DFT results

| Formula | Case | Theory | Mean Born effective charge of Sc [e] | Mean Born effective charge of Hf [e] | Mean Born effective charge of Zr [e] | Mean Born effective charge of O [e] |
|---|---|---|---|---|---|---|
| polar orthorhombic (Pca21) Hf0.5Zr0.5O2 with Sc on 6.25% of the cation sites and compensating vacancies on 1.56% of the O sites | (001) film at 0% biaxial strain, one quasi-random Hf15Zr15Sc2O63 cell | r²SCAN+rVV10 | 3.92 | 5.21 | 5.30 | -2.63 |